First-principles data

According to DFT-r2SCAN, AgO₈Ru₂Sr in #12 (remark: has imaginary modes; may be too low, without LO-TO splitting) has a phonon cutoff frequency of 860 1/cm.

At the r2SCAN+SOC level, mobile electrons in wurtzite BeTe shows a maximum power factor divided by relaxation time at 300 K with a Seebeck coefficient magnitude of at least 100 μV/K of 43 ×10¹⁰ W/(m K² s).

At the DFT-r2SCAN level, AgBaF₅ in #2 shows a phonon cutoff frequency of 616 1/cm and a highest zone-centre LO frequency of 616 1/cm.

According to DFT-r2SCAN, Ba₂GaHO₁₄P₄ in #2 has a first-neighbor distance r(H–O) of 1.21 Å, a first-neighbor distance r(P–O) of 1.50 Å, a first-neighbor distance r(Ga–O) of 1.95 Å and a first-neighbor distance r(Ba–O) of 2.68 Å.

According to DFT-r2SCAN, K₂PtS₂ in #71 (T/K = 600) has a heat-carrier mean free path (median) of 7.0 nm, a median speed of heat-carrying phonons of 2.3 km/s and a median phonon scattering time for heat-carrying modes of 3.0 ps.

According to HSE06+SOC, Cd₂Se₃Zn in #44 has an intrinsic carrier concentration at 900 K of 9.3e+14 cm^-3.

According to r2SCAN+rVV10, InSiTe₃ in #12 has a smallest silicon–silicon separation d_min of 2.31 Å, a first-neighbor distance r(Si–Te) of 2.51 Å and a first-neighbor distance r(In–Te) of 3.00 Å.

At the DFT-r2SCAN level, CsH₅N₂ in #62 shows a H a-axis RMS displacement at 298 K of 0.236 Å, an rms vibrational amplitude of H in the b direction at 298 K of 0.276 Å and a root-mean-square displacement of hydrogen along the c axis at 298 K of 0.236 Å.

According to r2SCAN+U, MgNiO₂ in #123 has a root-mean-square displacement of magnesium along the c axis at 298 K of 0.064 Å, a Mg RMS displacement ⊥ c at 298 K of 0.063 Å, a root-mean-square displacement of nickel along the c axis at 298 K of 0.057 Å, a Ni RMS displacement ⊥ c at 298 K of 0.058 Å, a root-mean-square displacement of oxygen along the c axis at 298 K of 0.064 Å and an O RMS displacement ⊥ c at 298 K of 0.064 Å.

According to HSE06+SOC, holes in P₃Sr in #12 has a maximum S²σ/τ at 300 K of 14 ×10¹⁰ W/(m K² s), a maximum S²σ/τ at 600 K of 26 ×10¹⁰ W/(m K² s) and a maximum S²σ/τ at 900 K of 33 ×10¹⁰ W/(m K² s).

According to r2SCAN+rVV10, Pb₂Se₅ in #1 has a calculated bandgap energy of 0.27 eV.

At the r2SCAN and r2SCAN+rVV10 level, AgDyTe₂ in #113 shows a largest component of the Pockels tensor of 1.18 pm/V, a (n³r)_max of 36.1 pm/V and a largest electro-optic n³r normalised to the permittivity along the field of 1.99 pm/V.